TiNiPdPt in I-4m2 by r2SCAN -> net magnetic moment μ 0.05 μB per atom
UBa2Tl3Se6 in C2/m by r2SCAN+rVV10 -> net magnetic moment μ 0.00 μB per atom
NiCuAc2O6 in Fm-3m by r2SCAN+U -> net magnetic moment μ 0.10 μB per atom
NiCo28 in I-43m by r2SCAN -> net magnetic moment μ 1.79 μB per atom
CoCaK2F6 in P2/m by r2SCAN+U -> net magnetic moment μ 0.00 μB per atom
C14H20CuN10O8 in P-1 by r2SCAN+rVV10 -> net magnetic moment μ 0.02 μB per atom
Ce2SrSe4 in I-42d by r2SCAN+rVV10 -> net magnetic moment μ 0.00 μB per atom
La3MnGa3 in C2/m by r2SCAN -> net magnetic moment μ 0.00 μB per atom
RaVF6 in C2/m by r2SCAN+U -> net magnetic moment μ 0.12 μB per atom
CoNiSe4 in C2/m by r2SCAN+rVV10 -> net magnetic moment μ 0.00 μB per atom
PaMnP2N6 in C2/c by r2SCAN -> net magnetic moment μ 0.00 μB per atom
MnCdMgTe3 in P3m1 by r2SCAN+rVV10 -> net magnetic moment μ 0.00 μB per atom